A neutral missing Ti atom (VTi) (site 2 of 3) in O9 Pb2 Sr1 Ti3 [Pm, No. 6] (30-atom cell, from the pure elements) was studied in DFT-HSE06 (remark: doubtful: it includes the strain energy of another functional's geometry), where its formation energy equals 12.53 eV.
Neutral Pd on the Te site (PdTe) in Cs2 Pd1 Se1 Te1 [Imm2, No. 44] (35-atom cell, from the pure elements) was studied in PET-OMAD-S (machine-learned potential), where its formation energy equals 2.61 eV.
Neutral W on the Mo site (WMo) in Ge2 Mo1 Si4 W2 [I4mm, No. 107] (36-atom cell, from the pure elements) was studied in optB88-vdW (remark: doubtful: it includes the strain energy of another functional's geometry), where its formation energy equals 0.58 eV.
Within MACE-MPA-0 (machine-learned potential), a neutral native Ba interstitial (Ba_i) in Al5 Ba4 Ca1 Sn1 [P-6m2, No. 187] (33-atom cell, from the pure elements) is found to have a formation energy of 2.19 eV.
A neutral Co vacancy (6-fold site) in FeCo2 [R3m] (24-atom cell, Fe-rich) was studied in DFT-r2SCAN (remark: doubtful: it includes the strain energy of another functional's geometry), where its formation energy equals 0.02 eV.
Within DFT-r2SCAN, neutral Zn on the Y site (ZnY) in Ag1 Mg3 Y3 Zn2 [P31m, No. 157] (27-atom cell, from the pure elements) is found to have a formation energy of 1.71 eV.
A neutral Y-on-Mg antisite in Mg2YAg [Cmcm] (32-atom cell, from the pure elements) was studied in r2SCAN+rVV10, where its formation energy equals 0.60 eV.
Within DFT-HSE06, a neutral missing Si atom (VSi) in Cu4 Hf3 Si2 [P-62m, No. 189] (27-atom cell, from the pure elements) (remark: doubtful: it includes the strain energy of another functional's geometry) is found to have a formation energy of 3.53 eV.